When L10 CdPt is calculated with SCAN, the density of states within about 0.4 eV of the Fermi level is 0.257 states/eV per atom.